Simulation summary

compound	system	functional	ground-state q$_{Bader}$(Zr) [e]	shift in the QTAIM atomic charge of Zr from its value in the defect-free crystal [e]
monoclinic ZrO$_{2}$	Pd on the Zr site (Pd$_\text{Zr}$), charge -2, atom: Zr with 7 O at 1.96 to 2.30 Å, 4.1 Å from the defect	DFT (r2SCAN)	2.63	-0.03